DFT results

| compound | symmetry | system | method | density of states N(E) averaged over approximately E<sub>F</sub> ± 0.4 eV [states/eV per atom] |
|---|---|---|---|---|
| Sc3SnO | C2/m | Bi substituting for Sn, 1 in 6 | HSE06 | 0.477 |
| SrPd<sub>4</sub>Al<sub>8</sub> | C2/m, no. 12 | Pt on the Pd site (Pt<sub>Pd</sub>), substituted fraction x = 1/8 | r²SCAN+SOC | 0.268 |